Calculated properties

crystal  space group  method  remark  result
tetragonal TiNi₂Si₂  I4/mmm, No. 139  DFT (r2SCAN)  the magnetic order is undecided  max. atomic moment 0.12 μB; magnetization 0.07 T; absolute DOS spin polarization at EF 15 %; energy advantage of parallel spin alignment over the best alternative arrangement 1 meV per magnetic atom
trigonal Li₃Ag₁₅SbBr₁₇  P31m, No. 157  r²SCAN+D4  the magnetic order is undecided  max. atomic moment 0.37 μB; magnetization 0.02 T; absolute DOS spin polarization at EF 90 %
trigonal Co₈Ir₁₅Zn₉  P3m1, No. 156  DFT (r2SCAN)  the magnetic order is undecided  max. atomic moment 2.16 μB; magnetization 0.00 T; absolute DOS spin polarization at EF 0.00 %; energy advantage of parallel spin alignment over the best alternative arrangement -1 meV per magnetic atom
CsTa8Ru4S2  Cmcm  r²SCAN+rVV10  the magnetic order is undecided  max. atomic moment 0.27 μB; magnetization 0.05 T; absolute DOS spin polarization at EF 8 %; energy advantage of parallel spin alignment over the best alternative arrangement 0.0 meV per magnetic atom
CaNi3Rh2  P6/mmm  DFT (r2SCAN)  -  max. atomic moment 0.84 μB; magnetization 0.50 T; absolute DOS spin polarization at EF 66 %; energy advantage of parallel spin alignment over the best alternative arrangement 23.5 meV per magnetic atom
monoclinic Ba₂Ni₂GeP  C2/m, No. 12  DFT (r2SCAN)  the magnetic order is undecided  max. atomic moment 0.15 μB; magnetization 0.00 T; absolute DOS spin polarization at EF 0.00 %; energy advantage of parallel spin alignment over the best alternative arrangement -1.5 meV per magnetic atom
tetragonal MgMnAl₄Te₈  P4̄, No. 81  DFT (r2SCAN)  the magnetic order is undecided  max. atomic moment 4.43 μB; magnetization 0.13 T; energy advantage of parallel spin alignment over the best alternative arrangement -3 meV per magnetic atom
triclinic GdGa₁₈B₅N₂₄  P1, No. 1  DFT (r2SCAN)  the magnetic order is undecided  max. atomic moment 6.78 μB